Simulation summary

At the transition-state theory on HSE06-D3(BJ)//r²SCAN+rVV10 with a ωB97M-V cluster correction level, the reaction O-SiH3* + H2Se → O-SiH2(SeH)* + H2 (co-reactant's ligand exchange; following O-H* + SiH3(NiPr2) → O-SiH3* + HNiPr2; the grafted Si is bonded to one O of the surface) on α-cristobalite SiO$_2$(101) with a single-silanol surface concentration of 4.9 × 10¹⁴ cm⁻² (1.63 nm² cell) (remark: r2SCAN+rVV10 missed its lab check on barriers) shows a log10 of the rate constant of crossing the barrier in s⁻¹ (from the adsorbed state, 300 °C) of -6.0 and a log10 of the rate constant of crossing the barrier in s⁻¹ (from the adsorbed state, 400 °C) of -3.6.